crystal, space group, functional, remark, MgY2Cu–MgY2Ni mixing energy (P4/mmm endmembers as reference) [meV atom⁻¹]
orthorhombic Mg3Y6CuNi2, "Cmmm, No. 65", AM05, doubtful: it includes the strain energy of another functional's geometry, -3.065